Computed values

compound & space group & system & theory & remark & result \\
\hline
amorphous indium gallium zinc oxide with an atomic ratio of In:Ga:Zn = 4:2:3 & - & O atom (bonded to 2 In and 1 Ga; 4.00 Å from the defect) at an O vacancy holding one H (charge -1; as H on metal; the missing O was bonded to 1 In, 1 Ga and 2 Zn; nearest metals Zn at 1.6 Å, Ga at 1.7 Å, Zn at 2.0 Å, In at 2.6 Å and Zn at 3.2 Å) & r2SCAN meta-GGA & such values missed their lab check; a learned potential made the glass; it may ionize in a larger cell; metals trap two of the electrons, and in HSE06 such forms are almost never as stable as charge +1 & NQCC C_Q for ¹⁷O 4.81 MHz; ηQ 0.21 \\
amorphous La2Si2O7 & - & reaction Si-O + H2 → Si-H + H-O of one molecule with one Si-O bond, at one 1.64 Å bond picked for a low product, with the attacked Si bonded to 4 O, and the leaving O to 1 Si and 2 La at angles of 96° and 108° to the bond & PBE0-D3(BJ) on r²SCAN+rVV10 geometries & not checked against measurements; a learned potential made the glass; other bonds change too; the search is unsure in glasses with a metal & ΔE(free molecule + empty glass → pre-reaction complex) 0.13 eV \\
BN & F-43m & Sc on B's site & r2SCAN meta-GGA & - & shortest Sc–N bond length, q = +1 1.87 Å; scandium displacement from the lattice site in the +1 charge state 0.12 Å \\
β-phase PbF2(111) & - & ligand transfer F* + SiHCl(CH3)2 → Cl* + SiHF(CH3)2, which hands Cl to a top Pb atom (originally bonded to 7 F), periodic surface cell, 1.35 nm² in area & r²SCAN+rVV10 & not checked against measurements & lowest bound-state energy found, referenced to the separated reactants -1.47 eV \\
α-cristobalite SiO2(101) surface with 4.9 single silanol groups per nm² & - & band of the bend of OH bonded to Si (mixed with the Si-O stretch of OH bonded to Si; motion of the slab's own bonds; the lower in wavenumber of 2 such; one mode per cell) at the reacting site after the step O-HfBr3* + H2O → O-HfBr2(OH)* + HBr (earlier: HfBr4 binds at O-H and loses Br as HBr), computational cell 1.6 nm² in area & DFT (PBEsol) & such values missed their lab check in r2SCAN+rVV10; the product may have lower forms & harmonic wavenumber 884 cm-1 \\
Si4O5N2 on Si(001) & - & O atom (bonded to 2 Si at 1.61 to 1.63 Å with an angle of 158°; 2.5 Å from the defect's centre; 0.6 Å into the amorphous Si4O5N2 from the interface) at a regular Si-Si bond with added F (charge +1; 0.9 Å into the Si from the interface) in a stack & HSE06 ΔSCF & atoms' shifts narrowly missed their lab check; one small model of the interface & O 1s core-level shift with respect to the mean binding energy in the interior of a-Si4O5N2 without the defect -0.03 eV \\
Langmuir–Hinshelwood step Ru(CH2CHCHCH2)(CO)3* + O* → Ru(CO)3* + CH2CHCHCH2O* on the (0001) surface of Ru precovered with 10.1 O per nm² & - & slab area 1.59 × 10⁻¹⁴ cm² per cell & harmonic transition-state theory on r²SCAN+rVV10//rev-vdW-DF2 & the same calculation in rev-vdW-DF2 missed its lab check on clean surfaces' barriers; a ligand is bound by another atom than usual; the barrier may be too low, as DFT didn't follow the whole path; a lower path may have been missed; only an estimate, as no saddle converged; may be too fast, as any rise to the separated fragments isn't counted & log10 of the forward rate constant in site⁻¹ s⁻¹ at 200 °C and unit coverages -11.5; log10 of the forward rate constant in site⁻¹ s⁻¹ at 300 °C and unit coverages -6.7; log10 of the forward rate constant in site⁻¹ s⁻¹ at 400 °C and unit coverages -3.4 \\
amorphous indium gallium zinc oxide with an atomic ratio of In:Ga:Zn = 5:1:3 & - & O atom (neighbours Ga at 1.82 Å (which has 4 O), Zn at 1.99 Å (4 O), In at 2.10 Å (5 O); 2.57 Å from the defect) at an O vacancy (charge +2; the missing O was bonded to 2 In and 1 Ga; nearest metals In at 1.4 Å, In at 2.5 Å, Zn at 2.9 Å, Ga at 3.0 Å and Zn at 3.3 Å), 1 eV broadening, energies calibrated against the measured ZnO peak & LAK with a full core hole on r²SCAN geometries & such values missed their lab check; a learned potential made the glass; includes a lasting rearrangement of the glass & oxygen K-edge XAS onset (0.25 Mb cross-section threshold) 531.58 eV; O K-edge XAS centroid (528–548 eV) 538.51 eV; energy of the 1st of 4 peaks in the oxygen K-edge X-ray absorption spectrum 534.2 eV; photon energy of O K-edge absorption peak 2 of 4 537.5 eV; energy of the 3rd of 4 absorption maxima at the oxygen K edge 541.2 eV; O K-edge XAS peak position (4th of 4 peaks) 546.9 eV \\
VH(O)Cl2···Al(CH3)2Cl product complex formed by gas-phase ligand exchange between VOCl3 and AlH(CH3)2 & - & spin singlet & ωB97X-D3(BJ) & - & entropy change from the isolated reactants at 298 K and 1 bar -171.3 J/(mol K); d(O–Al) of the additional bond between the reactants 1.90 Å; MBO(O–Al) for the additional bond between reactants 1 and 2 0.57; Hirshfeld group charge Q of the atoms originating from the first reactant -0.14 e \\
polar Pca2₁ orthorhombic Hf0.5Zr0.5O2 & - & (011)-oriented film at -2% epitaxial strain, biaxial, one Hf16Zr16O64 special quasirandom structure, uniform switching through the t-phase & r²SCAN+rVV10 & - & V/N_cation at the transition state 32.94 Å3; theoretical VBM–CBM gap (at the transition state) 4.79 eV \\
amorphous gallium-zinc oxide (1:1 Ga:Zn) & - & O atom (neighbours Ga at 1.84 Å (which has 4 O), Zn at 1.93 Å (4 O), Zn at 2.12 Å (4 O), Zn at 2.20 Å (4 O)), sample 8, generated by quenching, no defect introduced, smeared by 1 eV, energy axis anchored to the peak position measured for ZnO & r²SCAN with half a core hole & not checked against measurements; a learned potential made the glass & O K-edge σ_abs at peak 1 of 4 1.29 Mb; O K-edge absorption cross section at the 2nd of 4 peaks 1.53 Mb; O K-edge absorption cross section at the 3rd of 4 peaks 0.46 Mb; cross section at the 4th of 4 maxima in the O K-edge XANES 0.50 Mb \\
tetragonal (P42/nmc) ZrO2 with Sc on 12.5% of the cation sites and compensating vacancies on 3.12% of the O sites & - & clamped to the polar phase's (001) plane at +2% biaxial strain, in its own lowest orientation, one quasi-random Zr28Sc4O62 cell & DFT-LDA & the same calculation in r2SCAN+rVV10 missed its lab check; the polar phase is strongly distorted; the tetragonal cell is distorted, and is tetragonal only on average & total energy difference with respect to the Pca2_1 ferroelectric film -25.7 meV per formula unit \\